alpha-dysprosium was studied in HSE, where its lattice constant a equals 3.623 Å and its lattice constant c equals 5.798 Å. Experiment gives it a = 3.59, c = 5.646 Å (hcp).